Calculated properties

* rhombohedral InGaZnO4 (R3m) with W substituting for 11.1% of the In (1.4×10²¹ dopants per cm³), non-SOC calculation, crystal with distinct Ga and Zn layers, ordered array of charge-neutral dopants, local symmetry Cs, undoped lattice constants from r2SCAN: TASK on r²SCAN geometries (remark: the same calculation in HSE06 missed its lab check; dopant states pin the Fermi level, so the carrier count is an estimate) shift of the absorption onset to higher energy on filling the rigid bands of the undoped host with as many electrons 0.464 eV, electron optical mass (pristine host, rigid-band model, same carrier concentration) 0.333 m₀, rigid-band unscreened plasma energy of the pristine host at equal electron density 0.979 eV
* wurtzite GaN (space group P63mc), W on Ga's site, charge +3, no free-carrier scattering, 1e20 defects/cm³: r²SCAN + T-matrix and Boltzmann transport (remark: this method missed its lab check on dopants that give free carriers; the defect's scattering is probably a little low) in-plane (⊥ c) lattice thermal conductivity at 300 K 90.5 W/m-K, lattice contribution to the thermal conductivity in the c direction at 300 K 84.4 W/m-K
* an isolated pair of neutral He and Te atoms, lowest electronic state found, spin-unrestricted: scalar-relativistic r²SCAN excess of α over β electrons at an interatomic distance of 1.4 Å 0.00, excess of α over β electrons at an interatomic distance of 1.5 Å 0.00, excess of α over β electrons at an interatomic distance of 1.6 Å 0.00, excess of α over β electrons at an interatomic distance of 1.8 Å 0.00, excess of α over β electrons at an interatomic distance of 2 Å 2, excess of α over β electrons at an interatomic distance of 2.2 Å 2
* near-interfacial As-centered dangling bond (back-bond atoms: 2 Ga) in Al2O3-covered, As-terminated GaAs(001), at a depth of 0.7 Å in GaAs, measured from interface 1 between its upper As-terminated (001) face and Al2O3: hybrid DFT (HSE06) (remark: one site in one model) M_tot (spin) for charge state -1 0.00 Bohr magnetons, shortest bond distance from the As atom, to a neighbouring Ga, charge state -1 2.434 Å, intrinsic atomic orbital (IAO) partial charge of As in charge state -1 -0.34 e
* In-Ga-Zn oxide (amorphous, 4:1:1 metal atomic ratio), In atom (bonded to 5 O at 2.02 to 2.25 Å), quenched structure 2, no defects: r²SCAN with semicore states (remark: such values missed their lab check, which had only other elements; a learned potential made the glass) indium-115 quadrupolar coupling C_Q -216 MHz
* *Si2H6 → *SiH3SiH2 + *H on (CH3)3CN*-precovered Mo(110), 1.7 (CH3)3CN* nm⁻², lateral cell area: 1.75 nm²: harmonic transition-state theory on RPBE//rev-vdW-DF2 (remark: the saddle is mainly another motion than the bond's breaking) log10(k_rev/s⁻¹) at 300 °C, per site at unit coverages -13.2, log10 of the reactive sticking coefficient at 300 °C, neglecting site blocking by the layer -9.1
* reaction AlH2I(g) + e⁻ → AlH2⁺(g) + I⁻(g) + e⁻: CCSD(T)//ωB97X-D3(BJ) (remark: not checked against measurements) 0 K thermochemical limit for the reaction 7.74 eV
* hexagonal AlN (space group P63mc), Fe replacing Al at the I1 fault, (0001) plane,, net charge 0 e: DFT (r2SCAN) (remark: not checked against measurements) E_seg at the site nearest the fault plane, negative for binding -0.043 eV, segregation energy at the lowest-energy site near the fault (negative = bound) -0.060 eV, change in fault energy per 1% of sites, estimated for a dilute random solid solution -1.3 mJ/m²